Computed values

With r²SCAN on r²SCAN+rVV10 geometries, we obtain for an N atom (in NH; bonded to H, and to O of the surface; accepting an H bond from O) of reacted atomic N (turned into NH (with H from the slab, on O)) on α-cristobalite SiO<sub>2</sub>(101) surface with 4.9 single silanol groups per nm² (coverage 0.61 per nm²) (remark: other products may be lower) a Bader charge of N (ground state) of -0.24 e and a local spin moment of N (ground state) of 0.56 μB. With r2SCAN, we obtain for the calcium–vacancy complex (Ca<sub>Al</sub>–v<sub>N</sub>) in aluminum nitride (charge -2) (remark: the vacancy's electrons may be shared out unevenly) a Bader charge of N (one atom 3.1 Å from the defect's centre) of -2.40 e, a Bader charge of N (one atom 3.2 Å from the defect's centre) of -2.40 e, a Bader charge of Al (mean over 2 atoms 3.3 Å from the defect's centre) of 2.39 e, a Bader charge of N (one atom 3.3 Å from the defect's centre) of -2.42 e, a Bader charge of N (one atom 3.4 Å from the defect's centre) of -2.45 e and a Bader charge of N (one atom 3.6 Å from the defect's centre) of -2.41 e. With r2SCAN, we obtain for the hafnium–vacancy complex (Hf<sub>Si</sub>–v<sub>N</sub>) in beta-silicon nitride (charge -1, on the N site with 3 Si at 1.73 Å) (remark: the vacancy's electrons may be shared out unevenly) a Bader charge of N (mean over 2 atoms 3.3 Å from the defect's centre) of -2.32 e, a Bader charge of N (one atom 3.4 Å from the defect's centre) of -2.31 e and a Bader charge of Si (one atom 3.6 Å from the defect's centre) of 3.08 e. Calculations on the oxygen–oxygen complex (O<sub>N</sub>–O<sub>N</sub>) in h-boron nitride [P6<sub>3</sub>/mmc, hexagonal] (at the measured lattice, charge 0) with r2SCAN yield a Bader charge of N (one atom 3.0 Å from the defect's centre) of -2.23 e, a Bader charge of B (one atom 3.1 Å from the defect's centre, the lower in value of 2 sorts there) of 1.43 e, a Bader charge of B (one atom 3.1 Å from the defect's centre, the higher in value of 2 sorts there) of 2.21 e, a Bader charge of N (one atom 3.1 Å from the defect's centre) of -2.21 e, a Bader charge of N (one atom 3.4 Å from the defect's centre) of -2.21 e and a Bader charge of N (one atom 3.5 Å from the defect's centre) of -2.22 e.